First-principles data

- SnY2C(11-20) slab (R-3m, rhombohedral), thickness t = 7.2 Å: SOGGA theoretical bandgap 0.00 eV
- Au3Pd2La2 (C2/m, monoclinic), neutral vacant Pd site, 28-atom cell, μ_i = μ_i(pure element): vdW-DF2 (remark: doubtful: it includes the strain energy of another functional's geometry) formation energy 0.34 eV
- Au4Mn3(110) slab (I4/mmm, tetragonal), thickness t = 7.0 Å: PBEsol (remark: not the ground state) surface energy σ 1.20 J m⁻²
- AuPt2Sc3 (P4/mmm, tetragonal), neutral antisite Au on the Sc sublattice (8-fold site), calculated in a cell of 24 atoms: PBEsol density of states N(E) averaged over approximately E_F ± 0.4 eV 0.567 states/eV per atom
- Mn2Fe4GeGa (Amm2, orthorhombic): PBEsol formation energy -0.11 eV per atom
- AlZnY2 (Fm-3m, cubic): mBEEF density of states N(E) averaged over approximately E_F ± 0.2 eV 0.540 states/eV per atom, mean Fermi velocity ⟨v_F⟩ 4.254 10⁵ m/s
- Ca2RaSb2 (P-3m1, trigonal): SCAN (remark: doubtful: it includes the strain energy of another functional's geometry) formation energy -1.14 eV per atom
- Ta2Ir2AlSb (Fdd2), neutral Ta-on-Al antisite, 24-atom cell, from the pure elements: r2SCAN formation energy 3.26 eV